Computed values

Calculations on a two-dimensional (2D) nanosheet of MoSSe (strained +0.5% along both in-plane axes) with Stillinger-Weber (force field) yield an energy difference ΔE with respect to the unstrained lattice of 0.590 meV per atom and a mean in-plane 2D stress (positive = tensile) of 0.623 N/m.

Calculations on ZnV$_{2}$O$_{6}$ [C2/m, No. 12] (biaxially strained by +0.8% in the (100) plane) with DFT (PBE) (remark: doubtful: this method may have relaxed the cell to another structure than the given one) yield an energy difference ΔE with respect to the unstrained lattice of 0.863 meV per atom and a mean in-plane stress (negative in compression) of 1.472 GPa.

Calculations on SnGe$_{4}$ [R3m, No. 160] (+2.4% biaxial (010) strain at constant perpendicular cell length) with DFT (PBE) yield an energy difference ΔE with respect to the unstrained lattice of 10.45 meV per atom and a mean in-plane stress (negative in compression) of 2.565 GPa.

Calculations on MgAu$_{2}$Al [P6$_{3}$/mmc, No. 194] (uniaxial strain ε = -2% along [0001]) with MACE-MPA-0 (machine-learned potential) yield an energy difference ΔE with respect to the unstrained lattice of 2.325 meV per atom and a uniaxial stress (tension positive) of -2.151 GPa.

With MACE-MPA-0 (machine-learned potential), we obtain for Ti$_{4}$CoNi$_{3}$Si$_{4}$ [Pm, No. 6] (biaxially strained by +2% in the (001) plane) an energy difference ΔE with respect to the unstrained lattice of 8.153 meV per atom and a mean in-plane stress (negative in compression) of 4.824 GPa.

With PET-OMat-S (machine-learned potential), we obtain for MgCdZn2O4 [Amm2] (-1.6% uniaxial strain along [010]) an energy difference ΔE with respect to the unstrained lattice of 1.039 meV per atom and a uniaxial stress (tension positive) of -1.470 GPa.

Calculations on Ge$_{9}$Si [I$\bar{4}$m2, No. 119] (+2.25% shear deformation between [100] and [001]) with PET-OMAD-S (machine-learned potential) yield an energy difference ΔE with respect to the unstrained lattice of 1.892 meV per atom and a stress in shear of 1.176 GPa.

With SevenNet-0 (machine-learned potential), we obtain for Er$_{2}$CuAl$_{3}$ [R$\bar{3}$m, No. 166] (uniaxial strain ε = +1.6% along [0001]) an energy difference ΔE with respect to the unstrained lattice of 1.407 meV per atom and a uniaxial stress (tension positive) of 1.476 GPa.

Calculations on a two-dimensional (2D) nanosheet of ZrNCl (in-plane uniaxial ε = -1.5%, ⊥ shortest lattice translation) with DFT (PBEsol) yield an energy difference ΔE with respect to the unstrained lattice of 1.800 meV per atom and a 2D uniaxial stress σ (positive in tension) of -1.924 N/m.

Calculations on NaLiNb$_{2}$O$_{6}$ [R3, No. 146] (+1% biaxial (10$\bar{1}$0) strain at constant perpendicular cell length) with PET-OMAD-S (machine-learned potential) yield an energy difference ΔE with respect to the unstrained lattice of 1.637 meV per atom and a mean in-plane stress (negative in compression) of 2.253 GPa.

With DFT (PBE), we obtain for NbN [I4$_{1}$md, No. 109] (biaxially strained by -2% in the (100) plane) an energy difference ΔE with respect to the unstrained lattice of 21.28 meV per atom and a mean in-plane stress (negative in compression) of -15.82 GPa.

With MACE-MPA-0 (machine-learned potential), we obtain for spinel ZnGa2O4 [Fd-3m] (+2% uniaxial strain along [111]) an energy difference ΔE with respect to the unstrained lattice of 3.355 meV per atom and a uniaxial stress (tension positive) of 4.994 GPa.

Calculations on BaSb$_{2}$ [P2$_{1}$/m, No. 11] (uniaxial strain ε = +3% along [010]) with PET-MAD-S 1.6 (machine-learned potential) yield an energy difference ΔE with respect to the unstrained lattice of 4.102 meV per atom and a uniaxial stress (tension positive) of 1.222 GPa.

With GFN1-xTB (tight binding), we obtain for In5Al3P7As [Cm] (+3% biaxial strain in the (001) plane) an energy difference ΔE with respect to the unstrained lattice of 9.695 meV per atom and a mean in-plane stress (negative in compression) of 2.043 GPa.

Calculations on SnSi$_{4}$ [R3m, No. 160] (biaxially strained by +1.2% in the (0001) plane) with SevenNet-0 (machine-learned potential) yield an energy difference ΔE with respect to the unstrained lattice of 2.485 meV per atom and a mean in-plane stress (negative in compression) of 1.462 GPa.

Calculations on RuCo2Ni2Si10 [R3m] (+2.4% biaxial strain in the (0001) plane) with PET-OMat-S (machine-learned potential) yield an energy difference ΔE with respect to the unstrained lattice of 9.348 meV per atom and a mean in-plane stress (negative in compression) of 4.870 GPa.

Calculations on t-Te (biaxially strained by -1% in the (10$\bar{1}$0) plane) with DFT (LDA) yield an energy difference ΔE with respect to the unstrained lattice of 1.413 meV per atom and a mean in-plane stress (negative in compression) of -0.718 GPa.

Calculations on ZrTiS$_{2}$Se$_{2}$ [P3m1, No. 156] (biaxially strained by -1% in the (0001) plane) with optB88-vdW yield an energy difference ΔE with respect to the unstrained lattice of 1.869 meV per atom and a mean in-plane stress (negative in compression) of -1.242 GPa.

With DFT (PBEsol), we obtain for β-Si$_{3}$N$_{4}$ (uniaxial strain ε = +3% along [0001]) (remark: doubtful) an energy difference ΔE with respect to the unstrained lattice of 13.56 meV per atom.

With MACE-MPA-0 (machine-learned potential), we obtain for CoNi$_{7}$Al$_{8}$ [Pmmm, No. 47] (+1% biaxial (001) strain at constant perpendicular cell length) an energy difference ΔE with respect to the unstrained lattice of 2.674 meV per atom and a mean in-plane stress (negative in compression) of 3.487 GPa.

With MACE-MPA-0 (machine-learned potential), we obtain for Fe$_{2}$Co$_{2}$PtNi$_{3}$ [P4mm, No. 99] (ε = -3% along [001], all other strain components zero) an energy difference ΔE with respect to the unstrained lattice of 8.905 meV per atom and a uniaxial stress (tension positive) of -8.316 GPa.

Calculations on In2TeS [Fmmm] (+2% biaxial strain in the (010) plane) with SevenNet-l3i5 (machine-learned potential) yield an energy difference ΔE with respect to the unstrained lattice of 2.903 meV per atom and a mean in-plane stress (negative in compression) of 0.736 GPa.

With PET-OMAD-S (machine-learned potential), we obtain for In$_{4}$Ga$_{2}$P$_{5}$As [Pm, No. 6] (biaxially strained by +1% in the (100) plane) an energy difference ΔE with respect to the unstrained lattice of 1.279 meV per atom and a mean in-plane stress (negative in compression) of 0.857 GPa.

Calculations on Cd$_{2}$Zn$_{2}$S$_{3}$Se [P3m1, No. 156] (uniaxial strain ε = +2.4% along [1$\bar{1}$00]) with Stillinger-Weber (force field) yield an energy difference ΔE with respect to the unstrained lattice of 3.927 meV per atom and a uniaxial stress (tension positive) of 2.352 GPa.

Calculations on In$_{3}$Ga$_{4}$P$_{7}$ [R3m, No. 160] (biaxially strained by -1.5% in the (0001) plane) with DFT (PBEsol) yield an energy difference ΔE with respect to the unstrained lattice of 5.321 meV per atom and a mean in-plane stress (negative in compression) of -2.519 GPa.

Calculations on GaN (biaxially strained by -2% in the (0001) plane) with DFT (PBEsol) yield an energy difference ΔE with respect to the unstrained lattice of 12.87 meV per atom and a mean in-plane stress (negative in compression) of -9.226 GPa.

Calculations on GaAl$_{2}$PAs$_{2}$ [P3m1, No. 156] (biaxially strained by +2% in the (0001) plane) with WC yield an energy difference ΔE with respect to the unstrained lattice of 8.894 meV per atom and a mean in-plane stress (negative in compression) of 3.163 GPa.

With EAM (force field), we obtain for Co2CuAl3 [C2/m] (-3.6% biaxial strain in the (001) plane, other dimensions held) (remark: doubtful: it relaxed to a cell whose proportions differ from the given one's by over 8%) an energy difference ΔE with respect to the unstrained lattice of 22.11 meV per atom and a mean in-plane stress (negative in compression) of -7.477 GPa.

Calculations on Cd$_{4}$Se$_{3}$Te [P3m1, No. 156] (uniaxial strain ε = -3% along [0001]) with bond-order (force field) yield an energy difference ΔE with respect to the unstrained lattice of 5.052 meV per atom and a uniaxial stress (tension positive) of -1.749 GPa.

With MACE-MPA-0+D3(BJ) (machine-learned potential), we obtain for TiSnS$_{4}$ [P$\bar{3}$m1, No. 164] (biaxially strained by +2.4% in the (0001) plane) an energy difference ΔE with respect to the unstrained lattice of 11.83 meV per atom and a mean in-plane stress (negative in compression) of 3.733 GPa.

Calculations on PtBi$_{4}$ [P4/nbm, No. 125] (+3.6% shear deformation between [110] and [001]) with PET-OMat-S (machine-learned potential) yield an energy difference ΔE with respect to the unstrained lattice of 0.937 meV per atom and a stress in shear of 0.301 GPa.

With SevenNet-l3i5+D3(BJ) (machine-learned potential), we obtain for Cs$_{2}$Sn$_{2}$Br$_{3}$I$_{3}$ [Cmmm, No. 65] (uniaxial strain ε = -1% along [100]) an energy difference ΔE with respect to the unstrained lattice of 0.540 meV per atom and a uniaxial stress (tension positive) of -0.416 GPa.